Q: What does PET-MAD-S 1.6 (machine-learned potential) give for HgZnSeTe in P3m1?
A: The heat of formation is -0.45 eV per atom.

Q: What does rev-vdW-DF2+U give for a neutral Cu interstitial in KMgP in Cmme (under -4.5% of biaxial strain in the (110) plane (on the ordered crystal's own axes), 24-atom cell) (remark: doubtful)?
A: The cell spin magnetic moment is 0.184 Bohr magnetons and the largest atomic spin magnetic moment is 0.026 Bohr magnetons.

Task: estimate the PBE0@PBE result for Cs4Pb2SnGeI12 in Pm.
Answer: theoretical VBM–CBM gap 3.25 eV

Task: estimate the PET-OMat-S (machine-learned potential) result for SrPdPt in Imma.
Answer: heat of formation -0.76 eV per atom

Q: What does LDA+SOC give for an ultrathin sheet of 3R-molybdenum(IV) selenide in R3m (2 layers) (remark: doubtful)?
A: The conduction band minimum below the vacuum level is 4.20 eV.

Task: estimate the r2SCAN+SOC result for Na2CdPb in F-43m (remark: doubtful: it includes the strain energy of another functional's geometry).
Answer: heat of formation -0.24 eV per atom

Q: What does PET-OMat-S (machine-learned potential) give for Pb2SnSe2Te(100) surface in Imm2 (8.7 Å film)?
A: The specific surface energy is 0.20 J/m².

Q: What does GGA-PBEsol give for the (11-20) surface of GaAlNAs in R3m (3.5 Å film) (remark: doubtful: it includes the strain energy of another functional's geometry)?
A: The specific surface energy is 0.35 J/m².

Task: estimate the GGA-PBEsol result for CdHgS2(11-20) surface in P3m1 (4.1 Å film).
Answer: IP 5.90 eV

Q: What does MACE-MPA-0 (machine-learned potential) give for Pb4SnS2Te3 in R-3m?
A: The G_VRH is 21.21 GPa, the E_Hill is 54.39 GPa, the C11 is 70.05 GPa, the C12 is 24.99 GPa, the C13 is 32.77 GPa and the C33 is 54.35 GPa.

Q: What does GGA-PBEsol give for a neutral H interstitial in AuCrS2 in R-3m (32-atom cell) (remark: doubtful)?
A: The cell spin magnetic moment is 0.004 Bohr magnetons and the largest atomic spin magnetic moment is 2.536 Bohr magnetons.

Q: What does GGA-PBEsol give for Pt_Ir in IrCo3Si4 in R3 (1 in 4)?
A: The cell parameter a is 6.344 Å, the lattice constant c is 7.811 Å, the mean dopant–neighbour distance over the 13 closest atoms is 2.607 Å and the relative change in mean atomic volume is 0.290 %.